compound, symmetry, theory, remark, result
Ca₃IrO₆, R3̄, HSE, -, calculated Eg (direct) 2.25 eV
Ca6PdPt5, Cmmm, r²SCAN, -, Ca 3d projected DOS at the Fermi level (states/eV per Ca atom) 0.13; Pd 4d projected DOS at the Fermi level (states/eV per Pd atom) 0.13; Pt 5d projected DOS at the Fermi level (states/eV per Pt atom) 0.14
ScMn2Al5, I4/mmm, r²SCAN, -, magnetic moment 0.0 μ_B/atom
Co₂Rh₂IrPt₂, C2/m, r²SCAN, -, average net Bader charge per Co atom 0.51 e; average net Bader charge per Rh atom -0.01 e; average net Bader charge per Ir atom -0.33 e; average net Bader charge per Pt atom -0.33 e
TlAgMgCl4, P21/m, r2SCAN+rVV10, -, Vzz at the Tl nucleus -5.51 ×10²¹ V/m²; quadrupole asymmetry parameter for thallium 0.22; Vzz at the Ag nucleus -6.14 ×10²¹ V/m²; quadrupole asymmetry parameter for silver 0.74; Vzz at the Mg nucleus 0.88 ×10²¹ V/m²; quadrupole asymmetry parameter for magnesium 0.52
CoAlGe, Pnma, r²SCAN, -, Co–Ge nearest-neighbor distance 2.35 Å; Co–Al nearest-neighbor distance 2.40 Å
C₁₄H₆Dy₂K₂O₁₈, P1̄, r2SCAN+rVV10 shifted to the HSE06 gap, 4f levels left out, direct absorption onset at α = 1 μm⁻¹ 4.53 eV; calculated energy difference ΔE (absorption onset minus band gap) 0.01 eV; direct absorption onset at α = 10 μm⁻¹ 5.03 eV; direct-transition absorption coefficient α(589 nm) 0.00 per μm; ideal PCE at 0.5 μm absorber thickness (direct transitions only) 0.0 %
Mg₃Pt₂Zn₂, C2/m, r²SCAN, -, free-carrier plasma energy without interband screening 7.47 eV; lowest plasmon energy ħω_pl 2.69 eV; energy width of the transparent range above the plasmon 0.00 eV; plasmonic quality factor −ε1/ε2 at 633 nm 2.2; solar absorptance at zero transmittance 24 %; visible light transmission (VLT) through a 10 nm film 55 %
NaSr₂IO₆, P2₁/c, r2SCAN + SOC, -, electronic band gap at the r2SCAN+SOC level 3.60 eV
Na₃Mn₂TaS₆, C2/m, r²SCAN, -, Ta–S nearest-neighbor distance 2.47 Å; Mn–S nearest-neighbor distance 2.59 Å; Na–S nearest-neighbor distance 2.81 Å
NiSnS, P213, r²SCAN, -, Vzz at the Ni nucleus -1.24 ×10²¹ V/m²; quadrupole asymmetry parameter for nickel 0.00; magnitude of CQ(Ni) 4.85 MHz; highest nuclear quadrupole resonance frequency of nickel 2.43 MHz; Vzz at the Sn nucleus 19.0 ×10²¹ V/m²; quadrupole asymmetry parameter for tin 0.00
Fe₃S₄, P1̄, HSE, -, calculated energy gap 0.0 eV
ZnGaAl2, P4/mmm, r²SCAN, -, mean Bader basin volume V_Bader of Zn 16.4 Å^3; mean Bader basin volume V_Bader of Ga 19.4 Å^3; mean Bader basin volume V_Bader of Al 13.8 Å^3
Mg₄RhAg₂, R3̄m, r²SCAN, -, Rh 4d electron count per atom (filled states) 9.0; barycentre of the filled part of the Rh 4d band referenced to the Fermi energy -1.86 eV; Ag 4d electron count per atom (filled states) 9.9; barycentre of the filled part of the Ag 4d band referenced to the Fermi energy -5.40 eV
Zr3Cu5Al6, Pmmn, r²SCAN, -, Zr 4d projected DOS at the Fermi level (states/eV per Zr atom) 1.45; Cu 3d projected DOS at the Fermi level (states/eV per Cu atom) 0.16; Al 3p projected DOS at the Fermi level (states/eV per Al atom) 0.26
ordered Mg₀.₅Cd₀.₅S, P1, r²SCAN, -, electron effective mass along an axis tilted 24 degrees from [101̄] 0.22 mₑ; electron effective mass along an axis tilted 13 degrees from [11̄1] 0.23 mₑ; electron effective mass along an axis tilted 9 degrees from [111] 0.25 mₑ